{"compound": "Ca2NiC2", "space_group": "P-3m1", "system": "(010) surface, 6.6 Å film", "method": "DFT-PBEsol", "specific surface energy [J/m²]": 0.76}
{"compound": "silver aluminum oxide(110) surface", "space_group": "I-42d", "system": "7.0 Å film", "method": "HISS", "remark": "doubtful: it includes the strain energy of another functional's geometry", "specific surface energy [J/m²]": 1.45}
{"compound": "Pd3AsSe", "space_group": "C2/m", "system": "(100) surface, 15.3 Å film", "method": "DFT-r2SCAN", "specific surface energy [J/m²]": 0.55}
{"compound": "BaCa4Te5", "space_group": "C2/m", "system": "(100) surface, 13.1 Å film", "method": "PET-OMat-S (machine-learned potential)", "specific surface energy [J/m²]": 0.58}
{"compound": "MoPt2Cu(110) surface", "space_group": "P4/mmm", "system": "3.9 Å film", "method": "EAM (force field)", "specific surface energy [J/m²]": 2.35}
{"compound": "TiNb2N3", "space_group": "P-6m2", "system": "(11-20) surface, 8.7 Å film", "method": "DFT-HSE06", "remark": "doubtful: it includes the strain energy of another functional's geometry", "specific surface energy [J/m²]": 2.94}
{"compound": "CsNa2F3(010) surface", "space_group": "Immm", "system": "9.1 Å film", "method": "SOGGA", "remark": "doubtful: it includes the strain energy of another functional's geometry", "specific surface energy [J/m²]": 0.29}
{"compound": "V4Cr2Mn3(10-11) surface", "space_group": "P-3m1", "system": "12.6 Å film", "method": "PET-OMat-S (machine-learned potential)", "specific surface energy [J/m²]": 3.13}